DFT results

r2SCAN run on Ni8Pt2Ge [C2/m] finished: main component Vzz of the EFG tensor at Pt = 4.11 ×10²¹ V/m², asymmetry parameter η of the Pt EFG tensor = 0.89
r2SCAN+rVV10 run on NbI3 [C2/c, no. 15] finished: main component Vzz of the EFG tensor at Nb = -10.4 ×10²¹ V/m², asymmetry parameter η of the Nb EFG tensor = 0.84, magnitude of CQ(Nb) = 80.7 MHz, highest pure quadrupole resonance frequency of niobium = 12.7 MHz
r2SCAN+rVV10 run on CaLuAuTe3 [P21/m, no. 11] finished: main component Vzz of the EFG tensor at Au = 11.1 ×10²¹ V/m², asymmetry parameter η of the Au EFG tensor = 0.58, magnitude of CQ(Au) = 147 MHz, highest pure quadrupole resonance frequency of gold = 77.7 MHz
r2SCAN run on Ba5Mg4Au4 [I4/m, no. 87] finished: main component Vzz of the EFG tensor at Au = 16.3 ×10²¹ V/m², asymmetry parameter η of the Au EFG tensor = 0.43
r2SCAN run on Mn6FePt [P4/mmm, no. 123] finished: main component Vzz of the EFG tensor at Pt = -0.56 ×10²¹ V/m², asymmetry parameter η of the Pt EFG tensor = 0.00
r2SCAN run on La2AuZn2 [C2/m] finished: main component Vzz of the EFG tensor at Au = 32.6 ×10²¹ V/m², asymmetry parameter η of the Au EFG tensor = 0.39, magnitude of CQ(Au) = 431 MHz, highest pure quadrupole resonance frequency of gold = 221 MHz
r2SCAN run on ScIrGa5 [P4/mmm, no. 123] finished: main component Vzz of the EFG tensor at Ir = 6.17 ×10²¹ V/m², asymmetry parameter η of the Ir EFG tensor = 0.00
r2SCAN run on Fe2Pt3Au [P4/mmm, no. 123] finished: main component Vzz of the EFG tensor at Au = 1.91 ×10²¹ V/m², asymmetry parameter η of the Au EFG tensor = 0.00, magnitude of CQ(Au) = 25.3 MHz, highest pure quadrupole resonance frequency of gold = 12.6 MHz
r2SCAN+rVV10 run on Ba2CaIr [Immm, no. 71] finished: main component Vzz of the EFG tensor at Ir = 11.7 ×10²¹ V/m², asymmetry parameter η of the Ir EFG tensor = 0.30, magnitude of CQ(Ir) = 232 MHz, highest pure quadrupole resonance frequency of iridium = 118 MHz
r2SCAN run on Th2CoAu [P21/m, no. 11] finished: main component Vzz of the EFG tensor at Au = -13.3 ×10²¹ V/m², asymmetry parameter η of the Au EFG tensor = 0.42
r2SCAN+rVV10 run on PtSnTe4 [P2/m] finished: main component Vzz of the EFG tensor at Pt = 4.76 ×10²¹ V/m², asymmetry parameter η of the Pt EFG tensor = 0.52, main component Vzz of the EFG tensor at Sn = -5.84 ×10²¹ V/m², asymmetry parameter η of the Sn EFG tensor = 0.65
r2SCAN run on Ca3Ir2C [C2/c, no. 15] finished: main component Vzz of the EFG tensor at Ir = -42.1 ×10²¹ V/m², asymmetry parameter η of the Ir EFG tensor = 0.30, magnitude of CQ(Ir) = 830 MHz, highest pure quadrupole resonance frequency of iridium = 421 MHz
r2SCAN run on NiCu8Au2 [C2/m, no. 12] finished: main component Vzz of the EFG tensor at Au = -1.96 ×10²¹ V/m², asymmetry parameter η of the Au EFG tensor = 0.31
r2SCAN run on SrAu2Ga2Sn [P-3m1, no. 164] finished: main component Vzz of the EFG tensor at Au = 15.1 ×10²¹ V/m², asymmetry parameter η of the Au EFG tensor = 0.00
r2SCAN run on Sr2PtIn2 [C2/m] finished: main component Vzz of the EFG tensor at Pt = -15.3 ×10²¹ V/m², asymmetry parameter η of the Pt EFG tensor = 0.58
r2SCAN run on La2AuZn4Ge3 [P-4m2] finished: main component Vzz of the EFG tensor at Au = -25.7 ×10²¹ V/m², asymmetry parameter η of the Au EFG tensor = 0.00
r2SCAN run on BaPdPt2In4 [R-3m, no. 166] finished: main component Vzz of the EFG tensor at Pd = -0.16 ×10²¹ V/m²
r2SCAN run on AgAu4Zn3 [P4/mmm, no. 123] finished: main component Vzz of the EFG tensor at Au = 5.99 ×10²¹ V/m², asymmetry parameter η of the Au EFG tensor = 0.82, magnitude of CQ(Au) = 79.2 MHz, highest pure quadrupole resonance frequency of gold = 43.8 MHz
r2SCAN run on Mg8Pt2Au [Immm] finished: main component Vzz of the EFG tensor at Au = 13.8 ×10²¹ V/m², asymmetry parameter η of the Au EFG tensor = 0.99, magnitude of CQ(Au) = 182 MHz, highest pure quadrupole resonance frequency of gold = 105 MHz
r2SCAN run on Mg6PtIn2 [P-62m, no. 189] finished: main component Vzz of the EFG tensor at Pt = 13.2 ×10²¹ V/m², asymmetry parameter η of the Pt EFG tensor = 0.00
r2SCAN run on Sc2AuGa2 [P4/mbm] finished: main component Vzz of the EFG tensor at Au = 6.34 ×10²¹ V/m², asymmetry parameter η of the Au EFG tensor = 0.00
r2SCAN run on Zr4AuC2 [Cmcm] finished: main component Vzz of the EFG tensor at Au = 28.0 ×10²¹ V/m², asymmetry parameter η of the Au EFG tensor = 0.87, magnitude of CQ(Au) = 371 MHz, highest pure quadrupole resonance frequency of gold = 208 MHz
r2SCAN run on SrRuIr2Ga4 [R-3m] finished: main component Vzz of the EFG tensor at Ir = -1.11 ×10²¹ V/m², asymmetry parameter η of the Ir EFG tensor = 0.00, magnitude of CQ(Ir) = 22.0 MHz, highest pure quadrupole resonance frequency of iridium = 11.0 MHz
r2SCAN+rVV10 run on Ba8Pd3Ag [R-3m] finished: main component Vzz of the EFG tensor at Pd = -2.22 ×10²¹ V/m², asymmetry parameter η of the Pd EFG tensor = 0.67, magnitude of CQ(Pd) = 35.4 MHz, highest pure quadrupole resonance frequency of palladium = 9.88 MHz, main component Vzz of the EFG tensor at Ag = -2.87 ×10²¹ V/m², asymmetry parameter η of the Ag EFG tensor = 0.00